Computed values

Formula & Symmetry & Case & observed & Functional & Remark & Electron effective mass [m_e] \\
\hline
Cd$_{4}$SSe$_{3}$ & No. 25 & constrained to the Hg$_{4}$SSe$_{3}$ lattice & - & r2SCAN & - & 0.10 \\
C$_{14}$H$_{8}$Te$_{2}$ & No. 14 & - & - & r2SCAN+D4 & - & 1.80 \\
Cs$_{2}$HfBr$_{5}$I & No. 107 & -1% biaxial strain parallel to (110) & - & HSE06 & doubtful & 1.50 \\
LaBi2O4Cl & P4/mmm & +0.5% biaxial strain in the (001) plane & - & HSE06 & - & 0.30 \\
barium zinc oxide (Ba$_{4}$ZnO$_{5}$) & No. 79 & - & - & r2SCAN & - & 0.42 \\
mercury cadmium sulfide (HgCd$_{4}$S$_{5}$) & No. 82 & - & - & PBEsol & - & 0.08 \\
scrutinyite-type tin dioxide & - & - & SnO2 (P42/mnm): electron mass = 0.3 m_e (density-of-states) & HSE06 & - & 0.21 \\
Cd5HgS3Te3 & Cm & -1.6% biaxial strain in the (001) plane & - & LAK & - & 0.12 \\
CH4N2Se & P-421m & +3% biaxial strain in the (001) plane, other dimensions held & - & r2SCAN+D3(BJ) & doubtful: the result may have an error that comes from the set-up or the analysis & 2.06 \\
MgIn$_{2}$SiN$_{4}$ & No. 121 & +2.4% biaxial strain parallel to (001) & - & MS0 & - & 0.19 \\
BaRhO$_{6}$Br & No. 149 & - & - & r2SCAN & doubtful: two programs disagree under PBEsol & 2.02 \\
C$_{6}$H$_{11}$NO$_{2}$ & No. 33 & 8 GPa & - & r2SCAN+D3(BJ) & - & 1.80 \\
ZrO2 & Pnma & - & - & PBEsol & - & 0.74 \\
Mg4BiSe2Cl & I4/mmm & - & - & PBEsol & - & 0.28 \\
Sr4BiBr5 & C2/m & - & - & PBEsol & - & 0.29 \\
rubidium platinum sulfide (Rb$_{2}$Pt$_{3}$S$_{4}$) & No. 69 & - & - & LDA & - & 0.81 \\
barium thallium niobium oxide (Ba$_{2}$TlNbO$_{6}$) & No. 148 & under uniaxial strain of +0.8% in the [0001] direction & - & PBEsol & - & 0.37 \\
Cu$_{3}$TaS$_{3}$Te & No. 160 & +2% strain along [1$\bar{1}$00], no Poisson relaxation & - & SCAN+rVV10 & - & 1.11 \\
AgAu3Al4O8 & R-3m & - & - & r2SCAN & - & 0.63 \\
KBa$_{2}$O$_{6}$I & No. 148 & under uniaxial strain of +1.6% in the [11$\bar{2}$0] direction & - & r2SCAN & - & 0.61 \\
magnesium lead zinc sulfide (Mg$_{2}$Pb$_{2}$Zn$_{3}$S$_{7}$) & No. 8 & - & - & AM05 & - & 0.79 \\
MgCu$_{2}$SiSSe$_{3}$ & No. 8 & +0.8% biaxial strain parallel to (001) & - & SCAN+rVV10 & - & 0.18 \\
In$_{2}$HfBr$_{2}$I$_{4}$ & No. 12 & - & - & HSE06 & doubtful & 1.05 \\
magnesium pyrovanadate & No. 2 & under uniaxial strain of -1% in the [010] direction & - & PBEsol & - & 5.46 \\
chromium selenide bromide & No. 12 & - & - & LDA & - & 0.53 \\
Li$_{2}$Y$_{2}$SiS$_{6}$ & No. 9 & - & - & PBEsol & - & 1.24 \\
C$_{6}$Cl$_{4}$O$_{2}$ & No. 14 & -1.5% biaxial strain parallel to (001) & - & GAM & doubtful & 4.75 \\
C$_{16}$H$_{4}$Br$_{4}$N$_{4}$ & No. 2 & +3.6% biaxial strain parallel to (100) & - & LDA & - & 3.21 \\
tin nitride & No. 62 & - & - & PBEsol & - & 0.10 \\
Cs4CdSc2Cl12 & R-3m & - & - & r2SCAN & doubtful & 2.40 \\
scandium indium aluminum nitride (ScInAlN$_{3}$) & No. 156 & +2.4% strain along [0001], no Poisson relaxation & - & LAK & - & 0.32 \\
4H-ZnS & P63mc & - & ZnS (phase not stated): electron mass = 0.28 m_e (300 K) & PBEsol+D3 & - & 0.17 \\